DFT results

Crystal; System; Method; Remark; Result
Rh_2 on α-cristobalite SiO2(101) with 4.9 F/nm²; putative global minimum, unreacted with the surface; r2SCAN+rVV10; "this method missed its lab check; rests on an intact structure that is metastable against reacting with the surface; the flat form isn't level"; "formation energy per atom with respect to bulk metal 4.27 eV; per-atom atomisation energy of the adsorbed cluster into gas-phase atoms, leaving the clean slab 1.52 eV"
gas-phase dissociation AlMe3(AsH3) → AlMe3 + AsH3; -; PBE0-D3(BJ)//ωB97X-D3(BJ); not checked against measurements; bond dissociation energy at 0 K 0.38 eV
indium gallium oxide (amorphous, 1 In per 2 Ga); O atom (bonded to 2 In and 1 Ga at 1.84 to 2.21 Å) (the higher in coupling of 2 such), melt-quench model no. 2, without defects; r2SCAN with semicore states; "such values missed their lab check; a learned potential made the glass"; nuclear quadrupole coupling constant C_Q of ¹⁷O 5.13 MHz
pristine Mo(110) slab; "band of the antisymmetric C-H stretch of CH2 bonded to C and S (mixed with the antisymmetric C-H stretch of CH3 bonded to C; one mode per cell) at the reacting site after the step EtSH → SEt* + H* (EtSH dissociates at a bond to H), computational cell 1.1 nm² in area"; rev-vdW-DF2; the product may have lower forms; average length of the stretching bonds 1.101 angstrom
amorphous SiBCN containing 8 atomic percent hydrogen (modeled as Si28B24N54C8H10); reaction B-C + H2 → B-H + H-C of one molecule with one B-C bond, at one 1.42 Å bond picked for a low product, with the attacked B bonded to 1 N and 1 C, and the leaving C to 1 B and 2 Si at angles of 117° and 125° to the bond; r2SCAN+rVV10; "the glass is a bond-switching model; this glass's gap and easiest reactions may be those of defects"; ZPVE contribution to the reactant-complex energy (w.r.t. the infinitely separated molecule and glass) 0.05 eV
proton bound to O at the 180° domain wall on (100) in tetragonal BaTiO3; a and b constrained to SrTiO3 substrate values, total defect charge q = +1, defect at x, y, z = (0.5, 0, 0.5) in the non-polar parent phase cell, one per 65 Å² of wall area; r2SCAN+rVV10; -; "d_min(H) at the lowest-energy domain-wall site 0.97 angstrom; net Bader charge of H at its preferred position at the wall 0.55 e; shortest bond length of H in the energetically favored domain 0.97 angstrom; net Bader charge of H in the lower-energy domain 0.55 e"
tetragonal (P42/nmc) ZrO2 co-doped with La on 6.25% and Ce on 3.12% of the cation sites, with compensating vacancies on 1.56% of the O sites; stress-free, Zr29La2CeO63 SQS supercell, one configuration; LDA; the same calculation in r2SCAN+rVV10 missed its lab check; energy relative to the polar o-phase (Pca2_1) -22.8 meV per formula unit
substrate-free HfO2 film with a thickness of 3 cation layers, cut parallel to the (001) plane of the polar Pca21 crystal; polar along c, F⁻ addition (positive face) paired with O-to-F exchange (negative face), 1 of each per cell, in-plane area 26 Å²; r2SCAN+rVV10; not checked against measurements; "average M–O_4c bond length on the positive polar face 2.19 angstrom; mean Bader charge q_B of μ_4-O at the surface on the positive side of the polarization -1.34 e"